Simulation summary

r2SCAN gives TaNbSi4 in C2/m an imaginary dielectric function ε2 (interband only) at 3 eV of 17 and an imaginary dielectric function ε2 (interband only) at 5 eV of 21.